Task: estimate the HSE06 on r2SCAN geometries result for a Ga atom (bonded to 4 O; 3.86 Å from the defect) at an O vacancy holding one H (charge -1; as H on metal; the missing O was bonded to 3 In and 1 Ga; nearest metals In at 2.0 Å, Ga at 2.1 Å, In at 2.2 Å, In at 2.4 Å and Ga at 3.2 Å) in amorphous In-Ga-O with In:Ga = 1:1 (remark: such values missed their lab check; a learned potential made the glass; it may ionize in a larger cell; metals trap two of the electrons, and in HSE06 such forms are almost never as stable as charge +1).
Answer: nuclear quadrupole coupling constant C_Q of ⁷¹Ga 6.3 MHz

Task: estimate the HSE06 on r2SCAN geometries result for a Ga atom (with a share of the trapped electrons; neighbours O at 1.85, 1.86 and 1.93 Å; nearest metal Zn at 2.55 Å; 3.03 Å from the defect) at interstitial H (charge -1; as a hydroxyl; nearest metals Zn at 2.5 Å, Zn at 2.5 Å, Ga at 2.7 Å, In at 2.9 Å and Ga at 3.0 Å) in amorphous InGaZnO4 (remark: such values missed their lab check; a learned potential made the glass; it may ionize in a larger cell; metals trap two of the electrons, and in HSE06 such forms are almost never as stable as charge +1).
Answer: nuclear quadrupole coupling constant C_Q of ⁷¹Ga 14.7 MHz and EFG asymmetry parameter η 0.62